DFT results

Sn5GeSi10 (P2) / PET-MAD-S 1.6 (machine-learned potential) / Debye characteristic temperature from elastic data: 352.0 K
ZrTi3Si4 (Pmm2) / revPBE / DOS within ~0.2 eV of E_F: 0.478 states/eV per atom
CdZn5O6 (Cm), +1% uniaxial strain along [100] / GGA-PBE / longest O–X distance (X = first-shell neighbor): 2.212 Å / average Poisson strain: -0.362 %
HfZrSe4 (I-4m2), +3% uniaxial strain along [001] / GGA-PBEsol / calculated E_gap: 0.00 eV
Cd4Bi6ICl (C2) / GLLB-SC / electron effective mass m*: 0.26 mₑ
BaLi2 (P6/mmm) / GGA-PBEsol / formation energy per atom: 0.06 eV atom⁻¹
GaAl6N7 (R3m), +3% biaxial strain in the (0001) plane / DFT-LDA / calculated E_gap: 2.94 eV
GeSe, free-standing 2D crystal, +1% biaxial strain in its plane / HSE06 hybrid DFT / calculated direct gap E_g,dir: 3.248 eV